First-principles data

At the GGA-PBEsol level, Cu2GaAlO4 (copper gallium aluminum oxide) (C2/m) shows a formation energy per atom of -1.7 eV atom⁻¹.